Simulation summary

DFT (r2SCAN) predicts that the Cl_O defect in amorphous InGaZnO4 (fourfold-coordinated O site, originally 1.90 Å from Ga, 2.13 Å from Zn, 2.18 and 2.25 Å from two In) (remark: a learned potential made the glass; not checked against measurements; one site in one model; includes a lasting rearrangement of the glass) has a Fermi level, counted upwards from the conduction band minimum, at which the ion takes two electrons and parts into a neutral O vacancy and a distant ion (charge +1) of 0.75 eV.